First-principles data

## slab model of the orthorhombic Pca21 Hf0.5Zr0.5O2 (110) surface (free-standing, 8 cation layers), spontaneous polarization along c, Hf/Zr/Hf/Zr plane sequence, top and bottom surfaces each with 3 H2O added per 37 Å²
one-shot HSE06 on r²SCAN+rVV10 orbitals and geometries results
remark: not checked against measurements
energy measured from the monoclinic (P21/c) bulk and a reservoir of free H2O at 0 K: -10.1 meV per cation
energy of the uncleaved crystal above the bulk monoclinic phase (space group P21/c): 66.7 meV per cation

## T-phase (P42/nmc) ZrO2 (110) film with 2 layers of metal ions and vacuum on both sides, hkl in the 3.6 × 3.6 × 5.2 Å cell setting, 2 H2O/26 Å² adsorbed on each face
PBEsol on r²SCAN+rVV10 geometries results
remark: not checked against measurements
energy measured from the monoclinic (P21/c) bulk and a reservoir of free H2O at 0 K: -150.5 meV per cation
energy of the uncleaved crystal above the bulk monoclinic phase (space group P21/c): 78.7 meV per cation

## T-phase (P42/nmc) HfO2 (110) film with 6 layers of metal ions and vacuum on both sides, hkl in the 3.6 × 3.6 × 5.2 Å cell setting, 1 H2O/26 Å² adsorbed on each face
HSE06 on r²SCAN+rVV10 geometries results
remark: not checked against measurements; it may have no barrier to the lower form; only metastable
energy measured from the monoclinic (P21/c) bulk and a reservoir of free H2O at 0 K: 361.1 meV per cation